First-principles data

In5AlAs6 [R3, No. 146], Al_In^{0} (site 1 of 3), 24-atom simulation cell
functional: r2SCAN
mean outward NN displacement Δr around the defect: -0.141 angstrom
largest displacement of a host atom: 0.151 angstrom

SrNi4O8 [R-3m, No. 166]
functional: rMS-RPBEl
remark: doubtful: it includes the strain energy of another functional's geometry
formation energy: -1.08 eV per atom

ScAg2GaS4 [I-4], Zn substituting for Ga, 1 in 5
functional: r2SCAN
cell length a: 5.744 angstrom
lattice constant c: 11.07 angstrom
average distance from the impurity site to the 4 nearest atoms: 2.327 angstrom
relative change in volume per atom: -0.089 %

HfZrC [P3m1, No. 156], O_C, on 1 of 9 sublattice sites
functional: r2SCAN
mean density of states in a window of roughly ±0.4 eV centred on E_F: 0.716 states/eV per atom

La2Mn2CGe2 [C2/m]
functional: r2SCAN
mean density of states in a window of roughly ±0.2 eV centred on E_F: 0.818 states/eV per atom
VRH shear modulus G: 48.87 GPa
Hill-averaged Young's modulus: 124.2 GPa
Poisson's ratio (Hill): 0.270
polycrystalline longitudinal elastic wave velocity v_l: 4.748 km s⁻¹
transverse elastic wave velocity in the polycrystal: 2.664 km s⁻¹

LaPt2B2C [I4/mmm], (100) surface, 7.7 Å film
functional: r2SCAN+SOC
mean density of states in a window of roughly ±0.2 eV centred on E_F: 0.433 states/eV per atom

AgOF [C2/m]
functional: PBEsol
formation energy: -0.53 eV per atom

Sn2Te3 [R-3m, No. 166], Se_Te (3-fold site), on 1 of 21 sublattice sites
functional: r2SCAN
remark: doubtful: it includes the strain energy of another functional's geometry
substitution energy: -0.24 eV

YZrZn2 [Fm-3m, No. 225], (1 1 0) slab, thickness t = 7.2 Å
functional: PBEsol
surface energy γ: 1.40 J m⁻²

In6AlPSb6 [P1, No. 1]
functional: PBEsol
cell length a: 6.386 angstrom
lattice constant b: 7.791 angstrom
lattice constant c: 10.07 angstrom

Co4PtNi3 [R3m, No. 160], (11-20) slab, thickness t = 6.3 Å
functional: PBEsol
mean NN distance: 2.360 angstrom
film thickness measured between the outermost atomic centers: 5.482 angstrom
smallest interatomic separation: 2.298 angstrom

ordered Mg0.2Zn0.8O [Immm, No. 71]
functional: rigid-ion Morse (force field)
remark: without LO-TO splitting
highest Γ-point phonon frequency: 670 1/cm